DFT results

Calculations on CdI2-type silicon disulfide in P$\bar{3}$m1 with PBEsol, with the gap widened to HSE06's yield a high-frequency dielectric constant with the band gap corrected to the HSE06 value of 6.5 and a static relative permittivity ε$_{r}$ with the bandgap opened to match HSE06 of 10.4.

Calculations on AgCuGa$_{2}$O$_{4}$ in P$\bar{6}$m2 with PBEsol, with the gap widened to HSE06's yield a high-frequency dielectric constant with the band gap corrected to the HSE06 value of 5.3 and a static relative permittivity ε$_{r}$ with the bandgap opened to match HSE06 of 10.2.

With PBEsol, with the gap widened to HSE06's, we obtain for CdZn3Se4 in P-43m a high-frequency dielectric constant with the band gap corrected to the HSE06 value of 6.3 and a static relative permittivity ε$_{r}$ with the bandgap opened to match HSE06 of 9.8.

Calculations on MgCdGe$_{2}$P$_{4}$ in I$\bar{4}$ with PBEsol, with the gap widened to HSE06's yield a high-frequency dielectric constant with the band gap corrected to the HSE06 value of 9.2 and a static relative permittivity ε$_{r}$ with the bandgap opened to match HSE06 of 11.5.

With PBEsol, with the gap widened to HSE06's, we obtain for Zn$_{2}$SnS$_{4}$ in I$\bar{4}$ (carriers: holes) a high-frequency dielectric constant with the band gap corrected to the HSE06 value of 5.5 and a static relative permittivity ε$_{r}$ with the bandgap opened to match HSE06 of 8.9.

With PBEsol, with the gap widened to HSE06's, we obtain for BaPr$_{2}$PdO$_{5}$ in P4/mbm (remark: 4f levels left out) a high-frequency dielectric constant with the band gap corrected to the HSE06 value of 4.7 and a static relative permittivity ε$_{r}$ with the bandgap opened to match HSE06 of 30.8.

Calculations on ZnBeSe$_{2}$ in I$\bar{4}$2d with PBEsol, with the gap widened to HSE06's yield a high-frequency dielectric constant with the band gap corrected to the HSE06 value of 5.8 and a static relative permittivity ε$_{r}$ with the bandgap opened to match HSE06 of 8.4.

With PBEsol, with the gap widened to HSE06's, we obtain for K$_{2}$AgP in Cmcm a high-frequency dielectric constant with the band gap corrected to the HSE06 value of 5.8 and a static relative permittivity ε$_{r}$ with the bandgap opened to match HSE06 of 11.4.

With PBEsol, with the gap widened to HSE06's, we obtain for ZrCuSiAs-type LaZnAsO in P4/nmm a high-frequency dielectric constant with the band gap corrected to the HSE06 value of 8.9 and a static relative permittivity ε$_{r}$ with the bandgap opened to match HSE06 of 26.4.

With PBEsol, with the gap widened to HSE06's, we obtain for Mg$_{2}$GaSbN$_{4}$ in Pc (carriers: electrons) a high-frequency dielectric constant with the band gap corrected to the HSE06 value of 4.8 and a static relative permittivity ε$_{r}$ with the bandgap opened to match HSE06 of 8.9.

Calculations on CuAl$_{3}$P$_{2}$Se$_{2}$ in P$\bar{4}$m2 with PBEsol, with the gap widened to HSE06's yield a high-frequency dielectric constant with the band gap corrected to the HSE06 value of 6.9 and a static relative permittivity ε$_{r}$ with the bandgap opened to match HSE06 of 9.0.

With PBEsol, with the gap widened to HSE06's, we obtain for perovskite praseodymium scandate (remark: 4f levels left out) a high-frequency dielectric constant with the band gap corrected to the HSE06 value of 4.3 and a static relative permittivity ε$_{r}$ with the bandgap opened to match HSE06 of 28.1.

With PBEsol, with the gap widened to HSE06's, we obtain for BeGeN$_{2}$ in Pna2$_{1}$ a high-frequency dielectric constant with the band gap corrected to the HSE06 value of 4.7 and a static relative permittivity ε$_{r}$ with the bandgap opened to match HSE06 of 9.0.

Calculations on sodium tetrachloroindate in P2/c (carriers: electrons) with PBEsol, with the gap widened to HSE06's yield a high-frequency dielectric constant with the band gap corrected to the HSE06 value of 2.9 and a static relative permittivity ε$_{r}$ with the bandgap opened to match HSE06 of 7.2.

Calculations on aluminum monotelluride in P6$_{3}$/mmc with PBEsol, with the gap widened to HSE06's yield a high-frequency dielectric constant with the band gap corrected to the HSE06 value of 7.2 and a static relative permittivity ε$_{r}$ with the bandgap opened to match HSE06 of 8.7.

Calculations on Zn$_{2}$TeS in I$\bar{4}$2d with PBEsol, with the gap widened to HSE06's yield a high-frequency dielectric constant with the band gap corrected to the HSE06 value of 6.5 and a static relative permittivity ε$_{r}$ with the bandgap opened to match HSE06 of 9.5.